Computed values

| crystal | space group | functional | formation enthalpy [eV per atom] | experiment |
|---|---|---|---|---|
| La2SbS5 | Aea2 | r²SCAN | -1.50 | - |
| monoclinic Cs3 F3 K2 O8 Sr2 Ta2 | C2/m, #12 | PBE0 | -2.79 | - |
| orthorhombic Bi1 In1 O3 | Pnma, #62 | r²SCAN | -1.53 | - |
| tetragonal As2 Cs1 Cu12 Ni4 Si14 Tb7 | P4/mmm, #123 | r²SCAN | -0.66 | - |
| Ga10O14S | C2/m | r²SCAN | -1.96 | - |
| Al5V5O20·H2O | P1 | r²SCAN | -2.65 | - |
| cubic Al1 Ge1 Ir1 | F4̄3m, #216 | r²SCAN | -0.51 | - |
| rhombohedral Ga2 Mn1 O4 | R3̄, #148 | r²SCAN+U | -2.12 | - |
| tetragonal Hf2 N3 Na1 | I4/mmm, #139 | r²SCAN | -1.58 | - |
| monoclinic Br1 I1 Lu2 S1 Te1 | P2₁/m, #11 | HSE06 | -1.87 | - |
| cubic Co4 Sb3 Sn1 Ti4 | P4̄3m, #215 | r²SCAN | -0.55 | - |
| tetragonal Bi1 Sn1 Ta9 W12 | I4/mmm, #139 | r²SCAN | -0.08 | - |
| rhombohedral Al4 Cu3 O8 Rb1 | R3̄m, #166 | r²SCAN | -2.31 | - |
| Sm2O3 | C2/m | r²SCAN | -3.72 | formation enthalpy = -1815 kJ/mol (B-type (monoclinic), 298.15 K, combustion calorimetry) |
| orthorhombic P1 Ru2 Tb1 | Pnma, #62 | r²SCAN | -0.75 | - |
| Nb2CoAl3 | P4/mmm | r²SCAN | -0.43 | - |